DFT results

1. wurtzite-type Al0.67Sc0.33N(0001) capacitor with Ti-terminated TiN(111) electrodes at zero bias, 8 cation planes thick, ordered alloy with zigzag chains of the rarer cation, rock-salt TiN strained to fit the film, abrupt single-domain model, polarized from bottom to top, with one added H atom in the layer of cation plane 3 from the bottom, one per 55 Å², neutral cell, planes counted from the interface that the polarization points away from: r²SCAN+rVV10 (remark: not checked against measurements; the electrode is strained by up to 5.6%) out-of-plane polar cation-anion offset in cation plane 1 0.57 Å, out-of-plane polar cation-anion offset in cation plane 2 0.45 Å, out-of-plane polar cation-anion offset in cation plane 3 0.55 Å, out-of-plane polar cation-anion offset in cation plane 4 0.57 Å, out-of-plane polar cation-anion offset in cation plane 5 0.57 Å, out-of-plane polar cation-anion offset in cation plane 6 0.56 Å
2. shorted capacitor of wurtzite Al0.67Sc0.33N (0001) on Pt(111) and under W-ended WN(0001), 8 cation planes thick, ordered alloy with zigzag chains of the rarer cation, fcc Pt and NiAs-type WN strained to fit the film, abrupt single-domain model, polarized toward the top interface, planes counted from the interface that the polarization points away from: r²SCAN+rVV10 (remark: not checked against measurements) out-of-plane polar cation-anion offset in cation plane 1 0.42 Å, out-of-plane polar cation-anion offset in cation plane 2 0.50 Å, out-of-plane polar cation-anion offset in cation plane 3 0.49 Å, out-of-plane polar cation-anion offset in cation plane 4 0.49 Å, out-of-plane polar cation-anion offset in cation plane 5 0.49 Å, out-of-plane polar cation-anion offset in cation plane 6 0.49 Å
3. a shorted capacitor of polar (Pca21) HfO2 (111) between Ru(0001) electrodes, 6 cation planes thick, hcp Ru strained to fit the film, abrupt single-domain model, polarization counted from cubic fluorite, polarized from bottom to top, with one O vacancy just under cation plane 3 from the bottom (by its place in the cubic fluorite), on a site that is fourfold in the bulk, one per 45 Å², neutral cell, planes counted from the interface that the polarization points away from: r²SCAN+rVV10 (remark: not checked against measurements) out-of-plane polar cation-anion offset in cation plane 1 0.15 Å, out-of-plane polar cation-anion offset in cation plane 2 0.17 Å, out-of-plane polar cation-anion offset in cation plane 3 0.20 Å, out-of-plane polar cation-anion offset in cation plane 4 0.18 Å, out-of-plane polar cation-anion offset in cation plane 5 0.18 Å, out-of-plane polar cation-anion offset in cation plane 6 0.23 Å
4. polar orthorhombic Hf0.5Zr0.5O2(111) thin film (space group Pca2_1) with iridium (111) top and bottom electrodes shorted together, 6 cation planes thick, ordered alloy, fcc Ir strained to fit the film, abrupt single-domain model, polarization counted from cubic fluorite, polarized from bottom to top, with one O vacancy just under cation plane 2 from the bottom (by its place in the cubic fluorite), on a site that is fourfold in the bulk, one per 45 Å², neutral cell, planes counted from the interface that the polarization points away from: r²SCAN+rVV10 (remark: not checked against measurements) out-of-plane polar cation-anion offset in cation plane 1 -0.25 Å, out-of-plane polar cation-anion offset in cation plane 2 0.04 Å, out-of-plane polar cation-anion offset in cation plane 3 0.11 Å, out-of-plane polar cation-anion offset in cation plane 4 0.15 Å, out-of-plane polar cation-anion offset in cation plane 5 0.15 Å, out-of-plane polar cation-anion offset in cation plane 6 0.21 Å
5. a shorted capacitor of polar (Pca21) Hf0.5Zr0.5O2 (111) between Pt(111) electrodes, 6 cation planes thick, ordered alloy, fcc Pt strained to fit the film, abrupt single-domain model, polarization counted from cubic fluorite, with W in place of all the outermost cations and 1 O added for each outermost cation at its top interface, polarized toward the top interface, planes counted from the interface that the polarization points away from: r²SCAN+rVV10 (remark: not checked against measurements; an electrode reconstructed; the film became distorted at an interface) out-of-plane polar cation-anion offset in cation plane 1 0.09 Å, out-of-plane polar cation-anion offset in cation plane 2 0.14 Å, out-of-plane polar cation-anion offset in cation plane 3 0.14 Å, out-of-plane polar cation-anion offset in cation plane 4 0.14 Å, out-of-plane polar cation-anion offset in cation plane 5 0.12 Å, out-of-plane polar cation-anion offset in cation plane 6 0.30 Å
6. short-circuited Al(111)/wurtzite AlN(0001)/Al(111) capacitor, 8 cation planes thick, fcc Al strained to fit the film, abrupt single-domain model, polarized from bottom to top, with one N vacancy in the outermost layer at the bottom interface, one per 58 Å², neutral cell, planes counted from the interface that the polarization points away from: r²SCAN+rVV10 (remark: not checked against measurements; an electrode reconstructed) out-of-plane polar cation-anion offset in cation plane 1 0.58 Å, out-of-plane polar cation-anion offset in cation plane 2 0.59 Å, out-of-plane polar cation-anion offset in cation plane 3 0.59 Å, out-of-plane polar cation-anion offset in cation plane 4 0.59 Å, out-of-plane polar cation-anion offset in cation plane 5 0.59 Å, out-of-plane polar cation-anion offset in cation plane 6 0.59 Å
7. a shorted capacitor of wurtzite Al0.67Sc0.33N (0001) between Mo(110) electrodes, 8 cation planes thick, ordered alloy with zigzag chains of the rarer cation, bcc Mo strained to fit the film, abrupt single-domain model, with 1/3 N removed and 1/3 O added for each outermost cation at its top interface, polarized toward the top interface, planes counted from the interface that the polarization points away from: r²SCAN+rVV10 (remark: not checked against measurements) out-of-plane polar cation-anion offset in cation plane 1 0.53 Å, out-of-plane polar cation-anion offset in cation plane 2 0.49 Å, out-of-plane polar cation-anion offset in cation plane 3 0.50 Å, out-of-plane polar cation-anion offset in cation plane 4 0.50 Å, out-of-plane polar cation-anion offset in cation plane 5 0.50 Å, out-of-plane polar cation-anion offset in cation plane 6 0.50 Å